We ran r²SCAN with HSE06 band edges on $\mathrm{Mo_{Y}}$ in Y$_2$Mo$_4$O$_{15}$ [P2$_1$/c] (defect formation energy minimized over growth conditions) (remark: further charges may be stable) and found that its defect formation energy at mid-gap is 1.06 eV.
We ran r2SCAN on a Ta$_6$Fe$_7$(01-12) slab [R-3m] (a half-occupied layer of Fe termination above Ta, Fe and Ta$_2$Fe$_2$) and found that its half the trace of the surface stress tensor (tensile positive) is 2.5 N/m.
When neutral $\mathrm{V_{Se}}$ in Cd$_4$Te$_3$Se [P-43m] (μ_Se at the Se-rich limit) is calculated with r²SCAN+rVV10, the formation energy is 3.08 eV.
We ran r²SCAN+rVV10 on a SrCa$_4$Se$_5$(101) slab [C2/m] (SrCa$_4$Se$_5$ termination above SrCa$_4$Se$_5$, from the bulk band edges) and found that its EA is 2.43 eV.
We ran HSE06 on interstitial H in Bi2O2(SeO4) [Ccce] and found that its (+/-) level relative to the valence band maximum is 2.40 eV and its (+/-) level's depth below the conduction band minimum is 1.13 eV.
We ran r2SCAN on a NbMnSi(11-21) slab [P-62m] (2 Si termination above 2 Nb) and found that its vacuum work function is 4.54 eV.
When a random alloy of Gd0.5Y1.5WO6 [P212121] is calculated with r2SCAN, the volume is 13.1 Å3/atom.
We ran r2SCAN on a Cu$_4$SnP$_{10}$(02-21) slab [R3m] (a half-occupied layer of P termination above Sn, 3 P and CuP$_3$, from the bulk band edges) and found that its EA is 4.56 eV.